Formula; Space group; Case; Theory; Remark; Result
Sn6AlGa2N3; C2/m, monoclinic; -; GAM; doubtful: it includes the strain energy of another functional's geometry; formation energy 0.50 eV per atom
CdSiSe; P3m1; at 1 GPa; r2SCAN; -; "lattice constant c 5.343 Å; density 5.746 g/cm³; mean distance to the nearest neighbour 2.660 Å; mean distance from the Cd site to its 6 nearest neighbours 2.887 Å"